TaNbO5 (Pm), -1% strain applied along the [001] axis; GGA-PBEsol; maximum distance from O to its first-shell neighbors 2.152 Å; mean ε_trans 0.407 %